We ran HSE06-D3(BJ) on the band of the torsion of SeH bonded to Hf (one mode per cell) at the reacting site after the step O-HfCl3* + H2Se → O-HfCl2(SeH)* + HCl (earlier: HfCl4 binds at O-H and loses Cl as HCl) on α-cristobalite SiO2(101) surface with 4.9 single silanol groups per nm² (1.6 nm² cell) (remark: such values missed their lab check in r2SCAN+rVV10; the product may have lower forms; less sure, as it couples to atoms that were held) and found that its harmonic wavenumber is 305 cm-1.

When a kink in the [011]-oriented step on the (100) surface of cobalt metal [Fm-3m] (unreconstructed, from the vicinal (11 -2 1) surface with kinks 7.3 Å apart and terraces 9.0 Å wide) is calculated with LDA on rescaled PBEsol geometries (remark: the same calculation in r2SCAN+rVV10 missed its lab check), the kink formation energy is 210 meV, the mean distance between thermal kinks (estimated at 25 °C for independent kinks) is 430 nm, the mean distance between thermal kinks (estimated at 200 °C for independent kinks) is 21 nm and the mean distance between thermal kinks (estimated at 400 °C for independent kinks) is 4.8 nm.

We ran r²SCAN on a Zn atom (with a share of the trapped electrons; neighbours O at 1.99, 1.99 and 2.02 Å; nearest metal Zn at 2.43 Å; 1.76 Å from the defect) at an O vacancy holding one H (charge -1; as H on metal; the missing O was bonded to 4 Zn; nearest metals Zn at 1.8 Å, Zn at 1.8 Å, Zn at 2.0 Å, Zn at 2.2 Å and Ga at 3.1 Å) in amorphous Ga-Zn oxide (Ga:Zn = 1:2) (remark: a learned potential made the glass; it may ionize in a larger cell; metals trap two of the electrons, and in HSE06 such forms are almost never as stable as charge +1) and found that its gain of s electrons in the atom's sphere (relative to the same atom without the defect) is 0.04.

We ran HSE06 on a substitutional Y impurity at the Al site neighboring a substitutional Ca impurity at the Al site in α-aluminium oxide (charge 0, spin 1/2, about C1 symmetry, nucleus: O with 3 Al at 1.87 to 1.98 Å and 1 Ca at 2.47 Å, with the most spin) and found that its isotropic ¹⁷O hyperfine coupling a is -49.4 MHz, its axial ¹⁷O hyperfine coupling b (A∥ = a + 2b) is -100 MHz, its quadrupole coupling eQVzz/h of ¹⁷O is -10.0 MHz, its field-gradient asymmetry η is 0.26, its net spin on the atom (in its Voronoi cell) is 0.622 electrons and its net s spin on the atom (in its PAW sphere) is 0.011 electrons.

We ran HSE06 on H at an interstitial site neighboring a substitutional As impurity at the Ge site in argutite (germanium oxide) (charge +1, spin 1/2, about C1 symmetry, nucleus: As with 6 O at 1.80 to 2.21 Å, part of the defect and with the most spin) (remark: this charge is never the stable one; the isotropic part lacks core polarization; in a test radical the isotropic part was over 25% off the all-electron value) and found that its isotropic ⁷⁵As hyperfine coupling a is 7589 MHz and its axial ⁷⁵As hyperfine coupling b (A∥ = a + 2b) is 36.4 MHz.

We ran HSE06 (partly with r2SCAN force constants) + T-matrix and Boltzmann transport on Ta on Ga's site in zinc-blende GaAs [F-43m] (charge +2, no free-carrier scattering) (remark: the same calculation in r2SCAN missed its lab check on dopants that give free carriers; the defect's scattering is probably a little low; from a small supercell, whose images affect the defect strongly) and found that its threshold defect concentration (lowering the lattice thermal conductivity at 300 K by 10%) is 5.2e+18 cm⁻³ and its threshold defect concentration (lowering the lattice thermal conductivity at 300 K by 50%) is 7.6e+19 cm⁻³.

We ran RPBE on Ir at the Σ3 (112)[1-10] symmetric tilt grain boundary of bcc Mo (one solute atom per 0.73 nm²) (remark: only its sign in r2SCAN was checked against measurements) and found that its Rice-Wang change in the work of separation per solute atom (negative if embrittling) (solute at its most stable site on either fracture surface) is -0.36 eV.

When rhodium interstitial in amorphous Ge2As3Se5 (charge +1, mean over cells) is calculated with DD-PBE0 on r2SCAN geometries (remark: not checked against measurements; a learned potential made the glass; the guest binds to a flaw of the glass in some cells; may be too low, as a lower state was found; a lower path may be missing), the barrier to migrate 10 Å from its lowest site is 1.70 eV.

We ran DD-PBE0 on HSE06 geometries on a substitutional Pd impurity at the Zr site in monoclinic zirconium oxide [P21/c] (charge -1, spin 1/2, about C1 symmetry, nucleus: O with 2 Zr at 2.00 to 2.08 Å and 1 Pd at 2.24 Å, 2.24 Å from the atom with the most spin) and found that its isotropic ¹⁷O hyperfine coupling a is -87.2 MHz, its axial ¹⁷O hyperfine coupling b (A∥ = a + 2b) is -19.9 MHz, its quadrupole coupling eQVzz/h of ¹⁷O is -3.00 MHz and its net spin on the atom (in its Voronoi cell) is 0.127 electrons.

When titanium disilicide [P6222] (C40 structure) is calculated with r²SCAN, the Bader charge of Si (on the site beside 5 Si and 5 Ti) is -0.61 e and the Bader charge of Ti (on the site beside 10 Si) is 1.23 e.

We ran harmonic transition-state theory on RPBE//rev-vdW-DF2 on the reaction H2O* → OH* + H* on Ru(10-15) precovered with 1.8 (EtCp) per nm² (1.69 nm² cell) (remark: any barrier to entering the layer is left out) and found that its log10 of the reaction probability per collision from the gas (300 °C, if the layer doesn't block it) is -6.9.

We ran HSE06 on r2SCAN geometries on an O atom (neighbours Ga at 1.82 Å (which has 4 O), Ga at 1.84 Å (5 O), Ga at 2.34 Å (4 O); 2.8 Å from the defect) at an O vacancy (charge 0; the missing O was bonded to 3 Ga; nearest metals Ga at 1.7 Å, Ga at 1.7 Å, Ga at 2.1 Å, Ga at 3.1 Å and Ga at 3.2 Å) in Ga2O3 in the amorphous phase (remark: such values missed their lab check; a learned potential made the glass; the sign means little, as η is near 1) and found that its quadrupole coupling C_Q of ¹⁷O is 4.75 MHz and its field-gradient asymmetry η is 0.89.